Fr₂MoOBr₅ (I4mm), on the lattice of Fr2MoOCl5 by hybrid DFT (HSE06) => computed electronic band gap 2.3 eV
TeAsBr (P3m1) by HSE06+D3(BJ) => computed electronic band gap 1.4 eV
Sb₂Se₅ (Fdd2) by r2SCAN50 => computed electronic band gap 4.0 eV
weberite-type La₃TaO₇, -2% uniaxial strain along [010] by BLYP => computed electronic band gap 3.5 eV [expt.: unstrained La3TaO7 (orthorhombic weberite, Cmcm): band gap 4.6 eV]
NaAgLiSb (P6₃mc), -1% biaxial strain in the (0001) plane by PBEsol0 => computed electronic band gap 1.0 eV
MgV₂S₆ (C2/m) by hybrid DFT (HSE06) => computed electronic band gap 1.5 eV
ZrPb₂S₅Se (P3m1) by HISS => computed electronic band gap 0.7 eV
ZrMoN (P4/nmm), at 8 GPa by DFT (r2SCAN) => computed electronic band gap 0.0 eV